Computed values

Calculations on the reaction CH3OH* → CH3* + OH* on Ru(10-15) with rev-vdW-DF2 (remark: a lower path, on which other bonds change too, may exist) yield a C-O bond length in the transition state (breaking bond) of 2.01 Å, an imaginary frequency of the transition state (magnitude, rigid slab) of 567 1/cm, a total net Bader charge of the adsorbed species in the TS geometry of -0.26 e and a ΔE_ZPE‡ for the forward reaction of -0.18 eV.